According to r2SCAN+rVV10, W(NtBu)2(NMe2)2 adsorbed on Si(100)-(2×1), with one H on each dimer atom (non-dissociative adsorption, θ = 0.42 nm⁻²) has a shortest adsorbate-surface C(ads)···H(surf) contact (non-bonded) of 2.83 Å and a maximum change in C–H bond length upon adsorption of 0.011 Å.

According to r2SCAN+rVV10, CF2 adsorbate on the (0001) surface of α-quartz SiO2 with a geminal silanol coverage of 9.7 per nm² (non-dissociative adsorption, θ = 0.70 nm⁻²) (remark: at best metastable, as a reacted form is lower in r2SCAN+rVV10) has a shortest adsorbate-surface C(ads)···H(surf) contact (non-bonded) of 1.82 Å and a maximum change in C–F bond length upon adsorption of -0.010 Å.

According to r2SCAN+rVV10, PhEt adsorbed on hydroxylated α-Al2O3(0001), with 15.3 bridging OH per nm² (non-dissociative adsorption, θ = 0.73 nm⁻²) has a shortest adsorbate-surface C(ads)···H(surf) contact (non-bonded) of 2.38 Å.

According to r2SCAN+rVV10, NEt3 adsorbed on β-Si3N4(0001) with 6.0 NH2 and 6.0 NH per nm² (non-dissociative adsorption, θ = 0.67 nm⁻²) has a shortest adsorbate-surface C(ads)···H(surf) contact (non-bonded) of 2.73 Å.

At the r2SCAN+rVV10 level, pyrrole adsorbed on diamond(100)-(2×1), with one H on each dimer atom (coverage 0.99 per nm², intact) shows a shortest adsorbate-surface C(ads)···H(surf) contact (non-bonded) of 2.69 Å.

According to r2SCAN+rVV10, pyridine adsorbed on GaN(0001), with NH2 on three in four of the top Ga atoms and NH3 on the rest (non-dissociative adsorption, θ = 0.95 nm⁻²) (remark: the slab has an unscreened polarization field) has a shortest adsorbate-surface C(ads)···H(surf) contact (non-bonded) of 2.70 Å.

At the r2SCAN+rVV10 level, C2H4 adsorbed on hydroxylated anatase TiO2(001), with 4.7 terminal OH per nm² (coverage 0.78 per nm², intact) (remark: the real surface's reconstruction is left out) shows a shortest adsorbate-surface C(ads)···H(surf) contact (non-bonded) of 2.19 Å, a largest-magnitude change in C-C bond length on adsorption (signed) of 0.005 Å and a maximum change in C–H bond length upon adsorption of 0.002 Å.